First-principles data

At the harmonic transition-state theory on RPBE//rev-vdW-DF2 level, the reaction AlH(CH3)2Cl* → Al(CH3)2Cl* + H* on Al-terminated RuAl(100) shows a log10 kf(200 °C) in s⁻¹ of 7.2, a log10 kf(300 °C) in s⁻¹ of 8.2, a log10 kf(400 °C) in s⁻¹ of 9.0 and a log10 of the site-normalized backward rate constant in s⁻¹ at unit coverages, 300 °C of 9.8.
According to harmonic transition-state theory on rev-vdW-DF2, the reaction CH2C(C)C(C)CO* → CH2C(C)CC* + CO* on Ru(0001) (remark: this method missed its lab check on barriers) has a log10 kf(200 °C) in s⁻¹ of 6.9, a log10 kf(300 °C) in s⁻¹ of 8.1, a log10 kf(400 °C) in s⁻¹ of 8.9 and a log10 of the site-normalized backward rate constant in s⁻¹ at unit coverages, 300 °C of 1.9.
According to harmonic transition-state theory on optB88-vdW//rev-vdW-DF2, the reaction CH2NC(CH3)NC* + O* → CHNC(CH3)NC* + OH* on the Rh(111) surface (remark: the same calculation in rev-vdW-DF2 missed its lab check on barriers) has a log10 of the forward rate coefficient in s⁻¹ per surface site at 200 °C, for unit coverages of the reactants of 2.7, a log10 of the forward rate coefficient in s⁻¹ per surface site at 300 °C, for unit coverages of the reactants of 4.5, a log10 of the forward rate coefficient in s⁻¹ per surface site at 400 °C, for unit coverages of the reactants of 5.8 and a log10 of the site-normalized backward rate constant in s⁻¹ at unit coverages, 300 °C of 4.3.
According to harmonic transition-state theory on rev-vdW-DF2, the reaction Al(iPr-amd)(CH3)2* → Al(iPr-amd)(CH3)* + CH3* on Al/Co-terminated CoAl(110) (iPr-amd: N,N'-diisopropylacetamidinate) (remark: this method missed its lab check on barriers) has a log10 kf(200 °C) in s⁻¹ of 12.6, a log10 kf(300 °C) in s⁻¹ of 12.6, a log10 kf(400 °C) in s⁻¹ of 12.6, a log10 of the site-normalized backward rate constant in s⁻¹ at unit coverages, 300 °C of 4.0 and a log10 of the reactive sticking coefficient at 300 °C of 0.0.
According to harmonic transition-state theory on RPBE//rev-vdW-DF2, the reaction Ir(EtCp)(chd)* → Ir(cyclo[C(CHCH3)CHCHCHCH])(chd)* + H* on Ir(111) precovered with 7.4 O per nm² (1.61 nm² cell, chd: 1,3-cyclohexadiene) (remark: includes a transfer of charge that depends on the cell, and is probably overstated; an adsorbed state may be short-lived; the barrier may be too high, as the path starts above the reactants' lowest state; may be too fast, as any rise to the separated fragments isn't counted; the reactant is unbound in this method, so this means little) has a log10 kf(200 °C) in s⁻¹ of -4.5, a log10 kf(300 °C) in s⁻¹ of -1.6 and a log10 kf(400 °C) in s⁻¹ of 0.4.
At the harmonic transition-state theory on r2SCAN+rVV10//rev-vdW-DF2 level, the reaction of adsorbed HI with adsorbed O to give adsorbed OH and adsorbed I on the Si-terminated (10-12) surface of TaSi2 (remark: the same calculation in rev-vdW-DF2 missed its lab check on barriers; the surface itself rearranges) shows a log10 of the forward rate coefficient in s⁻¹ per surface site at 200 °C, for unit coverages of the reactants of 11.5, a log10 of the forward rate coefficient in s⁻¹ per surface site at 300 °C, for unit coverages of the reactants of 11.7, a log10 of the forward rate coefficient in s⁻¹ per surface site at 400 °C, for unit coverages of the reactants of 11.8 and a log10 of the site-normalized backward rate constant in s⁻¹ at unit coverages, 300 °C of 3.7.
At the harmonic transition-state theory on RPBE//rev-vdW-DF2 level, the reaction SiH* → H* + Si* on Sc/Si-terminated ScSi(010) (axes c < a < b) (remark: the program warned about an electronic state) shows a log10 kf(200 °C) in s⁻¹ of 8.9, a log10 kf(300 °C) in s⁻¹ of 9.6, a log10 kf(400 °C) in s⁻¹ of 10.2 and a log10 of the site-normalized backward rate constant in s⁻¹ at unit coverages, 300 °C of 7.4.
At the harmonic transition-state theory on rev-vdW-DF2 level, the CCCHO* fragmentation step giving HCO* + C2* on an Mo(111) slab (remark: this method missed its lab check on barriers) shows a log10 kf(200 °C) in s⁻¹ of 9.6, a log10 kf(300 °C) in s⁻¹ of 10.2, a log10 kf(400 °C) in s⁻¹ of 10.6 and a log10 of the site-normalized backward rate constant in s⁻¹ at unit coverages, 300 °C of 9.4.
At the harmonic transition-state theory on r2SCAN+rVV10//rev-vdW-DF2 level, the decomposition of surface-bound W((CH3)3CN)(N(CH3)2) to adsorbed W(N(CH3)2) and (CH3)3CN fragments on the tungsten (110) surface (remark: the same calculation in rev-vdW-DF2 missed its lab check on barriers; an earlier saddle may be higher; the saddle is mainly another motion than the bond's breaking) shows a log10 kf(200 °C) in s⁻¹ of 7.0, a log10 kf(300 °C) in s⁻¹ of 8.0, a log10 kf(400 °C) in s⁻¹ of 8.7 and a log10 of the site-normalized backward rate constant in s⁻¹ at unit coverages, 300 °C of 8.5.
According to harmonic transition-state theory on r2SCAN+rVV10//rev-vdW-DF2, the reaction Ti(CH2)* → Ti* + CH2* on Si-terminated C49-TiSi2(021) (axes a < c < b) (remark: the same calculation in rev-vdW-DF2 missed its lab check on barriers; the saddle has no imaginary mode on a rigid slab; an earlier saddle may be higher) has a log10 kf(200 °C) in s⁻¹ of 8.5, a log10 kf(300 °C) in s⁻¹ of 9.2, a log10 kf(400 °C) in s⁻¹ of 9.8 and a log10 of the site-normalized backward rate constant in s⁻¹ at unit coverages, 300 °C of 9.3.
At the harmonic transition-state theory on rev-vdW-DF2 level, the reaction CH3NH* → CH3* + NH* on Si-terminated CoSi2(111) (remark: this method missed its lab check on barriers) shows a log10 kf(200 °C) in s⁻¹ of -10.9, a log10 kf(300 °C) in s⁻¹ of -6.5, a log10 kf(400 °C) in s⁻¹ of -3.4 and a log10 of the site-normalized backward rate constant in s⁻¹ at unit coverages, 300 °C of -4.1.
At the harmonic transition-state theory on optB88-vdW//rev-vdW-DF2 level, the reaction SiH3N(CH3)2* → N(CH3)2* + SiH3* on Si-terminated NiSi2(111) (remark: the same calculation in rev-vdW-DF2 missed its lab check on barriers; only an estimate, as no saddle converged) shows a log10 kf(200 °C) in s⁻¹ of 8.7, a log10 kf(300 °C) in s⁻¹ of 9.4, a log10 kf(400 °C) in s⁻¹ of 9.8, a log10 of the site-normalized backward rate constant in s⁻¹ at unit coverages, 300 °C of 2.8 and a log10 of the reactive sticking coefficient at 300 °C of -1.0.